Within sX-LDA, the (110) surface of IrRhAl2 (space group Fm-3m) (4.2 Å film) is found to have a density of states within about 0.2 eV of the Fermi level of 0.398 states/eV per atom.

Within DFT (PBEsol), a substitutional Ga impurity at the Al site in Hf3RhCu2Al3 (space group P31m) (1-in-9 replacement) is found to have a density of states within about 0.4 eV of the Fermi level of 0.653 states/eV per atom.